{"compound": "Sr5Ge3/Ge(110) stack", "method": "r²SCAN", "interfacial energy γ [J m⁻²]": 0.280}
{"compound": "NiGe/Ge(111) stack", "method": "r²SCAN", "interfacial energy γ [J m⁻²]": 1.05}
{"compound": "ScAs on BeTe(001)", "method": "r²SCAN", "interfacial energy γ [J m⁻²]": 0.512}
{"compound": "Ti/InAs(110) stack", "method": "r²SCAN", "interfacial energy γ [J m⁻²]": -1.23}
{"compound": "Zr2Si/Ge(111) stack", "method": "r²SCAN", "interfacial energy γ [J m⁻²]": 0.300}
{"compound": "C49-TiSi2/InGaAs2(110) stack", "method": "r²SCAN", "interfacial energy γ [J m⁻²]": 0.505}
{"compound": "Ag/In2AsP(001) stack", "method": "r²SCAN", "interfacial energy γ [J m⁻²]": 0.710}
{"compound": "Tl/CdS(000-1) stack", "method": "r²SCAN", "interfacial energy γ [J m⁻²]": 0.161}
{"compound": "CoSi2/Ge(001) stack", "method": "r²SCAN", "interfacial energy γ [J m⁻²]": 1.49}
{"compound": "Ca/CdTe(001) stack", "method": "r²SCAN", "interfacial energy γ [J m⁻²]": -3.44}
{"compound": "Ti2AlC/InGaP2(110) stack", "method": "r²SCAN", "interfacial energy γ [J m⁻²]": -0.316}
{"compound": "W/AlSb(110) stack", "method": "r²SCAN", "interfacial energy γ [J m⁻²]": 1.69}
{"compound": "NbGe2/Si(001) stack", "method": "r²SCAN", "interfacial energy γ [J m⁻²]": 1.09}
{"compound": "Au/Rh", "method": "r²SCAN", "interface energy [J m⁻²]": 0.715, "ideal work of separation [J m⁻²]": 2.43}
{"compound": "V/InAs(001) stack", "method": "r²SCAN", "interfacial energy γ [J m⁻²]": -0.124}
{"compound": "NiSi2/SiGe(001) stack", "method": "r²SCAN", "interfacial energy γ [J m⁻²]": 0.904}
{"compound": "Yb3Si5/SiGe(001) stack", "method": "r²SCAN", "interfacial energy γ [J m⁻²]": 0.573}
{"compound": "Ca5Ge3 on SiGe(110)", "method": "r²SCAN", "interfacial energy γ [J m⁻²]": 0.344}
{"compound": "W on InAlAs2(110)", "method": "r²SCAN", "interfacial energy γ [J m⁻²]": 2.01}
{"compound": "Pd on Ge(111)", "method": "r²SCAN", "interfacial energy γ [J m⁻²]": -3.21}
{"compound": "Ho/BeTe(110) stack", "method": "r²SCAN", "interfacial energy γ [J m⁻²]": -2.17}
{"compound": "PdCoO2/CdTe(001) stack", "method": "r²SCAN", "interfacial energy γ [J m⁻²]": -1.12}
{"compound": "Lu3Si5 on Si(110)", "method": "r²SCAN", "interfacial energy γ [J m⁻²]": 0.787}
{"compound": "Bi on CdS(10-10)", "method": "r²SCAN", "interfacial energy γ [J m⁻²]": 0.492}
{"compound": "PdGe/Cd2SeTe(001) stack", "method": "r²SCAN", "interfacial energy γ [J m⁻²]": 0.596}
{"compound": "Tm/Cd2SeTe(001) stack", "method": "r²SCAN", "interfacial energy γ [J m⁻²]": -2.28}
{"compound": "W/CdTe(110) stack", "method": "r²SCAN", "interfacial energy γ [J m⁻²]": 2.09}
{"compound": "Na/CdSe(0001) stack", "method": "r²SCAN", "interfacial energy γ [J m⁻²]": -2.69}
{"compound": "PtSi/Si(001) stack", "method": "r²SCAN", "interfacial energy γ [J m⁻²]": 0.825}
{"compound": "HfSi2/AlP(110) stack", "method": "r²SCAN", "interfacial energy γ [J m⁻²]": 0.843}
{"compound": "YSb/AlGaSb2(110) stack", "method": "r²SCAN", "interfacial energy γ [J m⁻²]": 0.622}
{"compound": "V/ZnTe(110) stack", "method": "r²SCAN", "interfacial energy γ [J m⁻²]": 0.966}